DFT results

crystal  symmetry  system  method  remark  result  experiment
Hg₅Zn₃Se₄Te₄  Cm  50% unlike-species pairs, P1 ordering  GGA-PBEsol  -  formation enthalpy -0.26 eV/atom  -
MgCd3Zn2O6  Cm  -  r2SCAN meta-GGA  -  formation enthalpy -1.61 eV/atom  -
CuCa₂BaSi₂O₈  P3̄m1  -  MACE-MPA-0 (machine-learned potential)  -  formation enthalpy -2.71 eV/atom  -
Li2CdSiTe4  I-42m  -  DFT-LDA  doubtful  electron band mass 0.15 m₀  -
Ac₂SH₄  R3̄m  -  GGA-PBEsol  -  orientationally averaged effective hole mass (harmonic average) 0.364 m₀; G_H 40.35 GPa; isotropic Young's modulus in the Voigt–Reuss–Hill (VRH) scheme 101.7 GPa; elastic stiffness constant C11 147.0 GPa; elastic stiffness constant C12 45.97 GPa  -
Al₈Pt₂Rh₃Ir₃  Fmm2  71% unlike-species pairs, Fmm2 ordering  HSE06 hybrid DFT  doubtful: it includes the strain energy of another functional's geometry  total energy minus that of the Fmm2 configuration in which 57% of pairs are unlike -5.263 meV/atom  -
ScSr₄Ba  Amm2  -  optB88-vdW  -  cell volume per atom 47.7 Å³ per atom  -
SnNiNa₂O₄  P2/m  UUD spin structure  PBEsol+U  -  maximum atom-resolved spin moment 1.678 μB; magnetic energy difference E − E(FM start) -3.029 meV per Ni atom  -
Al₂InN₂Sb  P3m1  -  AM05  -  DOS within ~0.2 eV of E_F 0.224 states/eV per atom  -
CoCuYGe₂  I4̄m2  -  DFT-LDA  doubtful: it includes the strain energy of another functional's geometry  formation enthalpy -0.59 eV/atom  -
Ni₃Pt₂Fe₃Mn₂  P4/mmm  -  GGA-PBEsol  doubtful  elastic stiffness constant C13 154.4 GPa; elastic stiffness constant C33 286.4 GPa; elastic stiffness constant C44 123.1 GPa; maximum atom-resolved spin moment 3.266 μB; Hill-averaged Poisson ratio 0.286; longitudinal wave velocity of the polycrystalline aggregate 5.142 km s⁻¹  -
N  C2/c  at 2 GPa  HSE06+D3  -  a 5.821 Å; cell parameter along the b axis 3.724 Å; lattice constant c 6.522 Å; crystallographic density D_x 1.398 g cm⁻³; nearest-neighbor distance averaged over all atoms 1.101 Å; distance from nitrogen to the closest atom in its first coordination shell 1.101 Å  N (solid) at ambient pressure: density = 1035 kg/m³, or 1.035 g/cm³ (4.35 K)
NbBi₂LiO₆  P2₁/c  -  DSH  -  calculated E_gap 3.94 eV  -
Ga₂Al₂ScN₅  I4̄m2  biaxial ε_∥ = +1%, (001) plane  MACE-MPA-0+D3(BJ) (machine-learned potential)  -  cell volume per atom 11.6 Å³ per atom  -
TiAg₂BeTe₄  Ama2  -  HSE06 hybrid DFT  -  calculated E_gap 1.17 eV  -
InCuNi₂  P4/mmm  -  r2SCAN meta-GGA  -  formation enthalpy -0.06 eV/atom  -